Simulation summary

* an extra O atom in amorphous W36Si14N50, in one cell, at the most stable site, with nearby atoms Si 1.60, Si 1.65, W 2.65 Å away, without zero-point energy: PBEsol on rescaled r2SCAN geometries (remark: not checked against measurements; a learned potential made the glass) solution energy at the most stable site (per atom, from triplet O2 gas) -3.86 eV
* an extra O atom in amorphous WN, in one cell, at the most stable site, with nearby atoms W 1.99, W 2.11, W 2.17, W 2.18 Å away, without zero-point energy: RPBE on rescaled r2SCAN geometries (remark: not checked against measurements; a learned potential made the glass) solution energy at the most stable site (per atom, from triplet O2 gas) -1.73 eV
* one additional H atom incorporated in an amorphous WN matrix, no ZPVE, mean of per-cell values: RPBE on rescaled r2SCAN geometries (remark: not checked against measurements; a learned potential made the glass) solution energy at the most stable site (per atom, from H2 gas) -0.10 eV
* an extra N atom in amorphous MoN, in one cell, at the most stable site, with nearby atoms Mo 2.02, Mo 2.04, Mo 2.09, Mo 2.13 Å away, without zero-point energy: r2SCAN (remark: not checked against measurements; a learned potential made the glass) solution energy at the most stable site (per atom, from N2 gas) -0.50 eV
* one additional O atom incorporated in an amorphous Ti37Al27C36 matrix, most favorable site in a single supercell, 1.96, 1.98, 2.01 and 2.04 Å from nearby Ti atoms, zero-point energy not included: r2SCAN (remark: not checked against measurements; the glass itself settled at a site, which makes this unsure; a site's energy may be too low, if the glass itself settled; a most stable site has a host atom moved to another place, and a lower one may have been missed; a learned potential made the glass) solution energy at the most stable site (per atom, from triplet O2 gas) -4.73 eV
* one additional C atom incorporated in an amorphous W2N matrix, in one cell, at the most stable site, with nearby atoms W 2.12, W 2.14, W 2.16, W 2.17, W 2.18, W 2.19 Å away, without zero-point energy: r2SCAN (remark: not checked against measurements; a learned potential made the glass) solution energy at the most stable site (per atom, from diamond) -1.40 eV
* an extra N atom in amorphous Ti37Al27C36, in one cell, at the most stable site, with nearby atoms Al 1.92, Al 1.93, Ti 2.13, Ti 2.15, Ti 2.20 Å away, without zero-point energy: r2SCAN (remark: not checked against measurements; a learned potential made the glass) solution energy at the most stable site (per atom, from N2 gas) -1.77 eV
* one additional H atom incorporated in an amorphous Ti35Si22N43 matrix, in one cell, at the most stable site, with nearby atoms Ti 1.89, Ti 1.89, N 2.61 Å away, without zero-point energy: PBEsol on rescaled r2SCAN geometries (remark: not checked against measurements; a learned potential made the glass) solution energy at the most stable site (per atom, from H2 gas) -0.38 eV